First-principles data

CCSD(T)//ωB97X-D3(BJ) predicts that the process e⁻ + InH(OH)₂ → InH(OH)⁻ + OH (DEA, gas phase) (remark: not checked against measurements) has a thermochemical threshold energy at 0 K of 2.05 eV.

PBE0-D3(BJ)//ωB97X-D3(BJ) gives the gas-phase dissociative electron attachment e⁻ + Zr(vinyl)4 → Zr(vinyl)3 + C2H3⁻ (remark: not checked against measurements) a thermochemical threshold energy at 0 K of 2.57 eV.

ωB97M-V//ωB97X-D3(BJ) predicts that the gas-phase dissociative electron attachment e⁻ + AlMe2(OEt) → AlMe2⁻ + OEt (remark: not checked against measurements; a structure keeps a stray imaginary mode) has a thermochemical threshold energy at 0 K of 4.09 eV.

PBE0-D3(BJ)//ωB97X-D3(BJ) gives the reaction MoHCl(g) + e⁻ → MoH(g) + Cl⁻(g) (remark: not checked against measurements) a thermochemical threshold energy at 0 K of 0.33 eV.

ωB97M-V//ωB97X-D3(BJ) predicts that the process e⁻ + Mo(C₂H₄)(CO)₂ → Mo(CO)₂⁻ + C₂H₄ (DEA, gas phase) (remark: not checked against measurements) has a thermochemical threshold energy at 0 K of 0.77 eV.

r2SCAN-D4//ωB97X-D3(BJ) predicts that the gas-phase EI fragmentation InOF + e⁻ → [InO]⁺ (ion–neutral complex) + F + 2e⁻ (remark: not checked against measurements) has a thermochemical threshold energy at 0 K of 13.24 eV.

B2GP-PLYP-D3(BJ)//ωB97X-D3(BJ) gives the gas-phase EI fragmentation pathway Sb(NH₂)₂ + e⁻ → [Sb(NH₂)]⁺ + NH₂ + 2e⁻ (remark: not checked against measurements) a thermochemical threshold energy at 0 K of 9.84 eV.

B2GP-PLYP-D3(BJ)//ωB97X-D3(BJ) predicts that the gas-phase ion-pair formation e⁻ + SiF(OMe)2 → SiF(OMe)⁻ + OCH3⁺ (rearranged) + e⁻ (remark: not checked against measurements) has a thermochemical threshold energy at 0 K of 10.09 eV.

r2SCAN-D4//ωB97X-D3(BJ) gives the gas-phase ion-pair formation e⁻ + Se(OEt)2 → Se(OEt)⁻ + OEt⁺ (rearranged) + e⁻ (remark: not checked against measurements) a thermochemical threshold energy at 0 K of 6.90 eV.

B2GP-PLYP-D3(BJ)//ωB97X-D3(BJ) gives dissociative electron attachment to gas-phase NbO(OH)₂ forming OH⁻ and NbO(OH) (remark: not checked against measurements) a thermochemical threshold energy at 0 K of 3.64 eV.

r2SCAN-D4//ωB97X-D3(BJ) gives the gas-phase dissociative electron attachment e⁻ + SiMe3(dmp) → SiMe2(dmp)⁻ + CH3 (dmp: 3-dimethylaminopropyl) (remark: not checked against measurements) a thermochemical threshold energy at 0 K of 2.82 eV.

PBE0-D3(BJ)//ωB97X-D3(BJ) gives the gas-phase ion-pair formation e⁻ + GeCl3(dmae) → GeCl3⁻ + dmae⁺ (rearranged) + e⁻ (dmae: 2-dimethylaminoethoxo) (remark: not checked against measurements) a thermochemical threshold energy at 0 K of 4.81 eV.

B2GP-PLYP-D3(BJ)//ωB97X-D3(BJ) gives Mn–I bond cleavage on electron attachment to gas-phase MnI giving I⁻ and neutral Mn (remark: not checked against measurements) a thermochemical threshold energy at 0 K of -0.73 eV.

PBE0-D3(BJ)//ωB97X-D3(BJ) predicts that the gas-phase ion-pair formation e⁻ + Ir(C5Me5)(C2H4)2 → Ir(C2H4)2⁻ + C5Me5⁺ + e⁻ (remark: not checked against measurements) has a thermochemical threshold energy at 0 K of 9.74 eV.

ωB97M-V//ωB97X-D3(BJ) gives the gas-phase ion-pair formation e⁻ + MnCp(OH) → MnCp⁺ + OH⁻ + e⁻ (remark: not checked against measurements) a thermochemical threshold energy at 0 K of 9.16 eV.

PBE0-D3(BJ)//ωB97X-D3(BJ) predicts that the gas-phase dissociative ionization e⁻ + IrCp(py) → Ir(py)⁺ + Cp + 2 e⁻ (py: pyridine) (remark: not checked against measurements) has a thermochemical threshold energy at 0 K of 11.57 eV.

PBE0-D3(BJ)//ωB97X-D3(BJ) predicts that O⁻ formation from gaseous ClCO by electron-induced ion-pair dissociation, leaving CCl⁺ (remark: not checked against measurements) has a thermochemical threshold energy at 0 K of 15.00 eV.

r2SCAN-D4//ωB97X-D3(BJ) predicts that dissociative electron capture by gaseous GeHF₂ to give GeHF⁻ and atomic fluorine (remark: not checked against measurements) has a thermochemical threshold energy at 0 K of 2.94 eV.

ωB97M-V//ωB97X-D3(BJ) gives the gas-phase dissociative ionization e⁻ + Ta(CF3)F4 → Ta(CF3)F3 + F⁺ + 2 e⁻ (remark: not checked against measurements) a thermochemical threshold energy at 0 K of 23.37 eV.

B2GP-PLYP-D3(BJ)//ωB97X-D3(BJ) gives the gas-phase dissociative electron attachment e⁻ + GaF3(CO) → GaF2(CO)⁻ (as loosely held pieces) + F (remark: not checked against measurements) a thermochemical threshold energy at 0 K of 2.68 eV.

B2GP-PLYP-D3(BJ)//ωB97X-D3(BJ) gives the gas-phase dissociative electron attachment e⁻ + ZnEt(OH) → Zn(OH)⁻ + C2H5 (remark: not checked against measurements) a thermochemical threshold energy at 0 K of 1.41 eV.

r2SCAN-D4//ωB97X-D3(BJ) predicts that the gas-phase dissociative ionization e⁻ + Mo(NtBu)F → Mo(NtBu)⁺ + F + 2 e⁻ (remark: not checked against measurements) has a thermochemical threshold energy at 0 K of 12.18 eV.

r2SCAN-D4//ωB97X-D3(BJ) gives the gas-phase dissociative ionization e⁻ + AcOnBu → CH3CH2CH2CH2O⁺ (rearranged) + CH3CO + 2 e⁻ (parent molecule: butyl acetate) a thermochemical threshold energy at 0 K of 10.17 eV.

ωB97M-V//ωB97X-D3(BJ) predicts that the gas-phase electron-impact dissociative ionization e + BH(NH₃) → B(NH₃)⁺ + H + 2e (remark: not checked against measurements; a ground state's spin is unsure) has a thermochemical threshold energy at 0 K of 9.44 eV.